ordered Hg0.5Zn0.5S in R3m (under biaxial strain of +2% in the (0001) plane) was studied in PBE, where its strain perpendicular to the (0001) plane equals -1.385 %.

Within PBEsol, ordered ZnSe0.5Te0.5 in R3m (under biaxial strain of +2.4% in the (0001) plane) (remark: doubtful) is found to have a strain perpendicular to the (0001) plane of -1.480 %.